Simulation summary

(Al,Gd):HfO₂, tetragonal P42/nmc, 3.12% Al plus 3.12% Gd cation-site substitution with compensating vacancies on 1.56% of O sites, stress-free, one quasi-random Hf30AlGdO63 cell by r²SCAN+rVV10 (remark: not checked against measurements; the tetragonal cell is distorted, and is tetragonal only on average) => bulk modulus (Voigt–Reuss–Hill average) 192 GPa, G_VRH 63 GPa
vapor-phase ligand metathesis of SiF₄ with Al(CH₃)₂Cl giving SiClF₃ and Al(CH₃)₂F by ωB97X-D3(BJ) => relative entropy ΔS of the singlet TS in step 1 of 2 at 298 K and 1 bar (separated reactants as zero) -173.2 J/(mol K), vibrational zero-point term in H(TS) − H(separated reactants) for elementary step 1 of 2 along the singlet route 3.9 kJ/mol
Si dangling bond back-bonded to two Si and one O near the Al₂O₃/Si(001) interface, 0.6 Å into the Si from interface 1, the upper (001) face of Si against Al2O3, total charge 0, reaction: Si• + H2O → Si-OH + H by HISS (remark: one path at one site in one model; the released atom ends up bonded, not free; an end point may not be fully relaxed; more than one step, with one saddle converged; not checked against measurements) => reverse energy barrier 0.95 eV
SiOCH model surface of methylated a-SiO₂ (2.8 Si-CH₃/nm², 1.4 OH/nm²), reaction [C5H15N2Si]* + Ru(tmm)(CO)3 → [C5H15N2Si]Ru(tmm)(CO)2* + CO (Ru(tmm)(CO)3 = tricarbonyl(trimethylenemethane)ruthenium) at a full inhibitor layer of tris(dimethylamino)(methyl)silane (bound by SiMe(NMe2)3 + H* → SiC5H15N2* + C2H7N; 0.7 per nm²), 1.45 nm² cell, gas at 10 Pa by transition-state theory on ωB97M-V//r²SCAN+rVV10 (remark: not checked against measurements; an unconfirmed saddle; one patch of a glass that a learned potential made; the slab may have a lower form; with estimated vibrations) => log10 of the forward rate constant from the adsorbed state (s⁻¹) at 250 °C -5.3
gas-phase reaction Sn(OH)⁺ → Sn + OH⁺ by ωB97M-V//ωB97X-D3(BJ) (remark: not checked against measurements; an atom's spin-orbit lowering may be too small) => energy of dissociation at 0 K 10.01 eV
single Co adatom at an A-type step on Co(0001) by transition-state theory on RPBE (remark: the same calculation in r2SCAN+rVV10 missed its lab check on barriers) => rate constant k(25 °C) per path for hops along the step's lower edge 770000 s⁻¹, rate constant k(100 °C) per path for hops along the step's lower edge 1.8e+07 s⁻¹, rate constant k(250 °C) per path for hops along the step's lower edge 6.2e+08 s⁻¹, rate constant k(400 °C) per path for hops along the step's lower edge 4.5e+09 s⁻¹
Sr single atom + V_S(top) + V_S(bottom), nearest pair, in free-standing 1T-SnS₂ monolayer by rev-vdW-DF2 on r²SCAN+rVV10 geometries (remark: not checked against measurements; may not be converged; a trap on the path costs more to leave) => penetration barrier through the sheet from the landing site 1.79 eV
bixbyite In2O3 (Ia-3), V on In's site, C2-symmetric In site, charge +2, no free-carrier scattering, 1e20 defects/cm³, 300 K, relaxation-time approximation by HSE06 (partly with r²SCAN force constants) + T-matrix and Boltzmann transport (remark: the same calculation in r2SCAN missed its lab check on dopants that give free carriers; the defect's scattering is probably a little low) => frequency at which the cumulative κL reaches 50% of its total 1.2 THz, phonon mean free path ℓ at which the normalised accumulated κ is 50% 150 nm
reaction Ru(CH2CHCH2)2(cod)* → Ru(CH2CHCH2)(cod)* + CH2CHCH2* on Ru(0001), cod: 1,5-cyclooctadiene by harmonic transition-state theory on optB88-vdW//rev-vdW-DF2 (remark: the same calculation in rev-vdW-DF2 missed its lab check on barriers; it probably has a faster way to split; only an estimate, as no saddle converged) => log10 k_fwd (s⁻¹) at 200 °C 9.5, log10 k_fwd (s⁻¹) at 300 °C 10.2, log10 k_fwd (s⁻¹) at 400 °C 10.7, lg(k_rev/s⁻¹) at 300 °C, site-normalised, unit coverages -9.8, base-10 logarithm of the reactive sticking coefficient at 300 °C 0.0
sapphire (aluminum(III) oxide), O vacancy neighboring Si at the Al position, charge 0, spin 1/2, about C1 symmetry, nucleus: O with 3 Al at 1.81 to 1.90 Å, 2.2 Å from the atom with the most spin by HSE06 (remark: this charge is never the stable one) => p-orbital spin population in the atom's PAW sphere 0.030 electrons
isolated As⁰–Tc⁰ atom pair, lowest electronic state found, relative to the separate atoms by scalar-relativistic CCSD(T) (remark: not checked against measurements; less sure, as one determinant describes the pair poorly) => interaction energy at a separation of 1.2 Å 65.54 eV
neutral Si–N hydrolysis of Si(NH₂)₃-N(SiH₃)₂ (Si3N4 cluster model) in water, 3 further explicit waters, in pure water, associative path by PBE0-D3(BJ)/SMD//B3LYP-D4 (remark: this method missed its lab check; probably overstates the barrier, as another protonated group would leave first; ωB97M-V's Si-N barriers are far below those from measured etch rates) => effective activation Gibbs energy at 25 °C (maximum rise above the lowest preceding minimum, reactants and off-path minima included) 92.2 kJ/mol, base-10 logarithm of the per-bond Eyring rate (s⁻¹) in neat water at 25 °C -3.4
antimony-doped ZrO₂, monoclinic P21/c polymorph, 12.5% cation-site substitution, 3.12% of O sites vacant as compensation, stress-free, one quasi-random Zr28Sb4O62 cell by r2SCAN (remark: not checked against measurements) => energy above the polar orthorhombic phase (Pca2_1) -29.6 meV per formula unit
tetragonal rutile tin(IV) oxide, Si at the Sn position, charge +1, spin 1/2, about C2v symmetry, nucleus: Sn with 6 O at 2.03 to 2.24 Å, 2.24 Å from the atom with the most spin, mean of 2 alike by PBEsol on HSE06 geometries => net unpaired spin inside the atomic Voronoi polyhedron -0.005 electrons
NH₂ adsorbed on bare Ti-terminated TiN(111), coverage 1.08 per nm², intact by vdW-DF2 => d_min(N_ads-Ti_surf) 2.20 Å
monoclinic HfO₂(001), hydroxylated, with 7.6 bridging OH groups per square nanometre, etch step *Hf + *OH + HCl(g) + H2O(g) → *Hf-Cl + H2O(g) + H2O(g) (HCl turning OH into H2O, with H2O as the proton's relay), 1.06 nm² cell by r²SCAN+rVV10 (remark: not checked against measurements; no saddle was found) => transition-state energy relative to the initial state of the path 0.00 eV